Simulation summary

[transition-state theory on r2SCAN+rVV10 (no better than guessing on published processes)] bare Ru(0001) versus methylated amorphous SiO2 (a model of SiOCH), with 2.8 Si-CH3 and 1.4 OH per nm², initial uptake of (1-ethyl-1,4-cyclohexadiene)(ethylbenzene)ruthenium after the inhibitor 3-hexyne (100 Pa; a layer with a one-molecule gap in each cell wherever it stays), precursor partial pressure 10 Pa (remark: this method missed its lab check on sticking probabilities; first steps on ideal surfaces, not a film's selectivity; one patch of a glass that a learned potential made; the limits are for a further step that takes 1 s or no time; the slab may have a lower form; this approach missed its lab check on selectivity; uptake on Ru(0001) is rough; uptake on SiOCH may be too low): lower limit of log10 of the uptake rate on Ru(0001) over that on SiOCH (150 °C) = -38.4, lower limit of log10 of the uptake rate on Ru(0001) over that on SiOCH (250 °C) = -30.6, lower limit of log10 of the uptake rate on Ru(0001) over that on SiOCH (350 °C) = -25.4, upper limit of log10 of the uptake rate on Ru(0001) over that on SiOCH (150 °C) = -36.4, upper limit of log10 of the uptake rate on Ru(0001) over that on SiOCH (250 °C) = -26.5, upper limit of log10 of the uptake rate on Ru(0001) over that on SiOCH (350 °C) = -20.6